Q: What does PBEsol ΔSCF on r2SCAN+rVV10 geometries give for a Xe atom (bonded to 2 F) of intact adsorbed XeF2 on OH-terminated anatase TiO2(001) (4.7 terminal OH nm⁻²) (adsorption density 0.78 nm⁻²) (remark: its lab check passed, but had no case like this; the real surface's full reconstruction is left out; at best metastable, as a reacted form is lower; less sure, as electrons probably drifted into a level that the hole pulls down)?
A: The core-level Xe 3d5/2 binding energy (from the vacuum level of the adsorbate-free surface, calibrated to one measured line) is 677.84 eV.

Q: What does HSE06 ΔSCF on r2SCAN+rVV10 geometries give for a Xe atom (no bond to the surface) of reacted XeF2 (split into Xe (with no bond to the surface) and 2 × F (on Hf)) on (001)-oriented monoclinic HfO2 after surface hydroxylation (7.6 × 10¹⁴ OH/cm² in bridging sites) (adsorption density 0.95 nm⁻²) (remark: its lab check passed, but had no case like this; other products may be lower)?
A: The core-level Xe 3d5/2 binding energy (from the vacuum level of the adsorbate-free surface, calibrated to one measured line) is 675.32 eV.